Calculated properties

## I atom adsorbed on Rh(111) at a PF3 precoverage of 3.0 nm⁻², 1.01 nm² of surface per periodic cell
rev-vdW-DF2 results
remark: this method missed its lab check on clean surfaces
E_ads (negative if bound): -3.38 eV
coverage-induced change in adsorption energy from the clean surface (positive if weaker): 0.02 eV

## AlH3(N(CH3)3) adsorbed on Ru(0001) precovered with 11.8 F per nm², 1.02 nm² cell
RPBE//rev-vdW-DF2 results
remark: the same calculation in rev-vdW-DF2 missed its lab check on clean surfaces; an adsorbed state may be short-lived; it may split as it lands
E_ads (negative if bound): -3.09 eV